Computed values

formula	space group	system	method	remark	result
reaction SiH4* → SiH3* + H* on Ni/Si-terminated NiSi(111) precovered with 1.9 (Cp) per nm²	-	1.54 nm² cell	RPBE//rev-vdW-DF2	the surface itself rearranges	ETS − EIS, with the adsorbed reactant as initial state 0.15 eV; reverse barrier referenced to the products adsorbed separately 1.34 eV; transition-state energy relative to the gas-phase reactant 0.20 eV
gadolinium- and tantalum-codoped Hf₀.₅Zr₀.₅O₂, space group Pbcn (No. 60), cation-site fractions 3.12% Gd and 3.12% Ta	-	stress-free, one quasi-random Hf15Zr15GdTaO64 cell	DFT-PBEsol	not checked against measurements	energy above the polar orthorhombic phase (Pca2_1) 78.9 meV per formula unit
Mo3Si	Pm-3n	interstitial H, most stable site, H next to 4 Mo	DFT (r2SCAN)	-	ħω_min of the three H normal modes (frozen host) 158 meV; second-lowest of the three local vibrational mode energies of H (host atoms fixed) 158 meV; highest of the three localised-mode energies of hydrogen (frozen host) 229 meV
B2 MgAg	-	r2SCAN structure	hybrid DFT (HSE06)	-	average Fermi velocity 15.3 ×10⁵ m/s